{"compound": "Ti2CN", "space_group": "I41/amd, tetragonal", "system": "B trapped at a vacancy of C, B adjacent to 6 Ti", "method": "r2SCAN", "nearest B–Ti separation [Å]": 2.16, "distance from B to the nearest ideal C lattice site (vacant) [Å]": 0.00}